| Compound | Symmetry | System | Theory | Result |
|---|---|---|---|---|
| Cd2 S1 Se4 Te1 Zn4 | Cm | - | hybrid DFT (HSE06) | calculated E_gap 1.61 eV |
| Pd1 Si1 Ti1 | Pnma | - | hybrid DFT (HSE06) | calculated HOMO-LUMO energy gap ΔE_HL 0.055 eV |
| ordered Mg0.5Hg0.25Zn0.25S (11-20) | P3m1 | thickness t = 4.0 Å | HSEsol | calculated minimum direct band gap 3.584 eV |
| CrIr3 | P63/mmc | (0001) surface, 8.5 Å film | DFT (r2SCAN) | magnetization M 0.39 μ_B/atom |
| Pt1 Se1 Te1 | C2/m | - | TM | density of states N(E) averaged over approximately E_F ± 0.4 eV 0.338 states/eV per atom |
| Ge1 Sc1 Te3 | - | I_Te center (next to 3 Ge and 3 Sc) in a sheet, 1 of 12 replaced | DFT-PBEsol | workfunction 5.33 eV |
| silver thioarsenate | Pmn21 | Se_S center (site 1 of 3), 1 of 16 replaced | r²SCAN+D4 | substitution energy E_sub 0.24 eV |
| Ge1 O8 Sc4 (100) | C2/m | thickness t = 10.1 Å | DFT-PBEsol | ionization potential (IP) 8.28 eV |
| O1 Sc4 | Pm-3m | O_i^0 center, periodic cell with 35 atoms | DFT-PBEsol | density of states N(E) averaged over approximately E_F ± 0.4 eV 1.281 states/eV per atom |
| Au5 Cu1 (010) | Amm2 | thickness t = 5.7 Å | DFT-PBEsol | density of states N(E) averaged over approximately E_F ± 0.2 eV 0.291 states/eV per atom |
| Bi1 Br1 Cl5 In1 Rb2 | P1 | - | hybrid DFT (HSE06) | calculated E_gap 2.81 eV |
| VWSi4 | P4/mmm | Ga substituting for Si (next to 5 Si, 1 V and 4 W), 1 in 16 | DFT-PBEsol | density of states N(E) averaged over approximately E_F ± 0.4 eV 0.339 states/eV per atom |